{"formula": "Au8Cu7Mo intermetallic", "sg": "No. 69", "case": "close pair", "xc": "r2SCAN", "shortest Mo–Mo distance [Å]": 2.302}